Compound	Space group	Case	Method	Result
intermetallic TaW	-	thin film exposing the (010) face, approximately 9 Å thick, {110} in cubic notation, with molybdenum replacing the outermost tantalum	GGA-PBEsol	average nearest-neighbour interatomic distance 2.679 angstrom; z_max − z_min of the atomic positions 6.675 angstrom; distance from a substituted site to the nearest host atom in the film 2.694 angstrom
PtNi4Al5	P4/mmm	(110) surface, 6.1 Å film	GGA-PBEsol	average nearest-neighbour interatomic distance 2.458 angstrom; slab thickness between the outermost nuclei 4.401 angstrom; shortest interatomic distance d_min 2.382 angstrom
calcium digermanide (CaGe2)	P-3m1, no. 164	(11-20) slab, t_film = 6.1 Å	GGA-PBE	average nearest-neighbour interatomic distance 2.780 angstrom; slab thickness between the outermost nuclei 4.623 angstrom; shortest interatomic distance d_min 2.499 angstrom
copper (Cu)	-	thin film exposing the (001) face, ≈11 Å thick, Cu → Pd substitution at the outermost Cu sites	GGA-PBE	average nearest-neighbour interatomic distance 2.569 angstrom; z_max − z_min of the atomic positions 9.356 angstrom; distance from a substituted site to the nearest host atom in the film 2.664 angstrom